Cd2AlIn3S8 (R-3m) by GGA-PBEsol → hole effective mass (harmonic mean over directions) 1.235 m_e, G_H 25.77 GPa, Young's modulus (Voigt–Reuss–Hill average) 69.39 GPa, elastic tensor component C11 121.2 GPa, elastic tensor component C12 58.97 GPa
Ba3Sc2Bi4 (C2/m) by r²SCAN (remark: doubtful) → hole effective mass (harmonic mean over directions) 0.593 m_e
B3 magnesium selenide, [001], [110] shear strain component = +2.25% by mBEEF → hole effective mass (harmonic mean over directions) 0.630 m_e, strain-induced change in total energy 1.208 meV atom⁻¹, shearing stress 0.658 GPa
Pb2AgCuS2F2 (P-4m2) by GGA-PBEsol → hole effective mass (harmonic mean over directions) 0.780 m_e
PbSnHgSe₃ (P2₁/m) by mBJ → hole effective mass (harmonic mean over directions) 0.526 m_e
CdHgSi2P4 (I-4) by GGA-PBEsol → hole effective mass (harmonic mean over directions) 0.243 m_e
wurtzite copper hydride, under biaxial strain of +1.2% in the (0001) plane by PBEsol+D3 → hole effective mass (harmonic mean over directions) 0.439 m_e
cesium iodate (CsIO₃) (R3m), -2.4% equibiaxial strain in (0001), other strain components zero by BLYP → hole effective mass (harmonic mean over directions) 0.880 m_e, strain-induced change in total energy 4.171 meV atom⁻¹, avg. in-plane stress (+ = tension) -1.305 GPa
Cs₄MgCdPb₂ (C2/m) by r²SCAN (remark: doubtful) → hole effective mass (harmonic mean over directions) 0.853 m_e
C6H2F4O2 (P21/c), +1% biaxial strain in the (010) plane by rVV10 (remark: doubtful) → hole effective mass (harmonic mean over directions) 7.631 m_e
CaSeO4 (I41/a), on the lattice of CaMoO4 by AM05 (remark: doubtful) → hole effective mass (harmonic mean over directions) 5.998 m_e
GeIBr₂ (C2/m), 3 GPa by DFT-LDA → hole effective mass (harmonic mean over directions) 1.656 m_e